DFT results

| crystal | symmetry | method | result |
|---|---|---|---|
| LaCu2Ga | P6_3/mmc, No. 194 | r2SCAN | hyperbolic bandwidth 0.00 eV; avg. Im ε_inter for λ from 800 to 2500 nm 31 |
| Sr2CoO4 | Cmce, No. 64 | r²SCAN+U | band-gap shift per unit pressure -45.5 meV/GPa; computed bandgap volume deformation potential α_V 5.31 eV; computed volume deformation potential of the minimum direct band gap 1.04 eV; logarithmic volume derivative of the magnetic moment 0.28; K 117 GPa |
| MnNi7 | Fm-3m | r2SCAN | 3d-projected local density of states at the Fermi level per eV per manganese atom 0.22; 3d-projected local density of states at the Fermi level per eV per nickel atom 0.92 |
| C4H12N2O8P2Zn2 | P-1, No. 2 | r²SCAN+rVV10 | electron effective mass along an axis tilted 4 degrees from [101] 0.58 m_e; m_e* (26° from a*) 0.69 m_e; electron effective mass m* along a direction tilted 9° from the reciprocal axis b* 1.7 m_e |
| BaRh2(P2O7)2 | P-1, No. 2 | r2SCAN | bulk modulus B_0 65 GPa |
| CsNi2S3 | P-3m1, No. 164 | r2SCAN | band-gap shift per unit pressure 23.3 meV/GPa; computed bandgap volume deformation potential α_V -0.72 eV; computed volume deformation potential of the minimum direct band gap -1.30 eV; K 31.0 GPa |
| V2Ru | Cmcm, No. 63 | r2SCAN | intensity reflection coefficient at 450 nm 62 %; intensity reflection coefficient at 550 nm 62 %; intensity reflection coefficient at 633 nm 61 %; intensity reflection coefficient at 650 nm 61 % |
| ScNiAs2 | P4/nmm, No. 129 | r2SCAN | ω_p 4.12 eV; root-mean-square Fermi velocity 3.59 ×10⁵ m/s; ρλ 12.4 ×10⁻¹⁶ Ω m²; lowest free-carrier plasma energy 3.10 eV; largest principal value of ω_p 4.55 eV; electrical resistivity times electron mean free path (ρ·λ) for transport along the best axis 10.3 ×10⁻¹⁶ Ω m² |
| K2BaAcF8 | I-4m2, No. 119 | r2SCAN | 5d-projected local density of states at the Fermi level per eV per barium atom 0.019; 6d-projected local density of states at the Fermi level per eV per actinium atom 0.007; 5f-projected local density of states at the Fermi level per eV per actinium atom 0.11; 2p-projected local density of states at the Fermi level per eV per fluorine atom 1.85 |
| CsCuHfTeSe2 | P21/m | r²SCAN+rVV10 | energy above the hull (EAH) 7 meV per atom; cohesion energy 4.43 eV/atom; volumetric mass density 6.49 g/cc; formation energy per atom including spin-orbit coupling -1.177 eV/atom |
| LiGd(CN2)2 | P21/m | r2SCAN | net magnetization 0.00 μB/atom |
| Ti6GeC3 | P21/m | r2SCAN | ⟨q_Bader⟩(Ti) 1.32 e; ⟨q_Bader⟩(Ge) -1.55 e; ⟨q_Bader⟩(C) -2.13 e |